DFT results

* α-quartz GeO2 in P3_121, #152, Y-P pair (Y_{Ge}–P_{Ge}), charge +1, spin 1/2, about C1 symmetry, nucleus: Y with 6 O at 2.04 to 3.00 Å, part of the defect, 2.48 Å from the atom with the most spin: DD-PBE0 on HSE06 geometries (remark: a lower, rearranged state exists; the isotropic part lacks core polarization) ⁸⁹Y Fermi contact coupling a_iso 4.83 MHz, ⁸⁹Y uniaxial hyperfine constant (A∥ − a_iso)/2 0.06 MHz
* monoclinic HfO2, Y-N pair (Y_{Hf}–N_{O}), charge +3, spin 1/2, on the O site with 3 Hf at a mean 2.08 Å, about C1 symmetry, nucleus: Y with 6 O at 2.11 to 2.30 Å and 1 N at 2.95 Å, part of the defect, 2.95 Å from the atom with the most spin: DD-PBE0 on HSE06 geometries (remark: the isotropic part lacks core polarization) ⁸⁹Y Fermi contact coupling a_iso 0.81 MHz, ⁸⁹Y uniaxial hyperfine constant (A∥ − a_iso)/2 -0.13 MHz
* cubic Y2O3 in Ia-3, Al on Y's site next to Al on Y's site, charge +1, spin 1/2, on the Y site with 6 O at a mean 2.28 Å and the Y site with 6 O at a mean 2.28 Å, about C1 symmetry, nucleus: Y with 6 O at 2.24 to 2.34 Å, 3.83 Å from the atom with the most spin: DD-PBE0 on HSE06 geometries (remark: a lower, rearranged state exists; the isotropic part lacks core polarization) ⁸⁹Y Fermi contact coupling a_iso 0.98 MHz, ⁸⁹Y uniaxial hyperfine constant (A∥ − a_iso)/2 0.03 MHz
* monoclinic ZrO2 in P21/c, Y on Zr's site next to a vacancy of O, charge 0, spin 1/2, on the O site with 3 Zr at a mean 2.09 Å, about C1 symmetry, nucleus: Y with 6 O at 2.16 to 2.29 Å, part of the defect, 4.08 Å from the atom with the most spin: DD-PBE0 on HSE06 geometries (remark: hardly checked against measurements for such a metal; the isotropic part lacks core polarization) ⁸⁹Y Fermi contact coupling a_iso -38.0 MHz, ⁸⁹Y uniaxial hyperfine constant (A∥ − a_iso)/2 -3.98 MHz